Calculated properties

Within rev-vdW-DF2, RuO_ads on ruthenium (0001) is found to have a shortest bond from adsorbate Ru to surface Ru of 2.43 Å and a Ru-O bond length within the adsorbate of 1.69 Å. atomically adsorbed ruthenium on O-covered RuAl(100) (Al-terminated, initial O coverage 14.0 per nm²) (1.07 nm² cell) was studied in rev-vdW-DF2 (remark: the surface itself rearranges; an adsorbed atom has sunk below the surface; an adsorbed state may be short-lived; the layer has a lower arrangement that the search missed; may include a further rebuilding of the surface), where its shortest bond from adsorbate Ru to surface Ru equals 2.39 Å and its shortest bond from adsorbate Ru to surface Al equals 2.42 Å.